Computed values

We ran PET-OMat-S (machine-learned potential) on Sc4Ir3 (R-3m) (uniaxial strain ∥ [11-20]: +1%, transverse dimensions constant) and found that its energy relative to the unstrained cell is 1.100 meV/atom and its uniaxial stress, positive in tension is 1.847 GPa.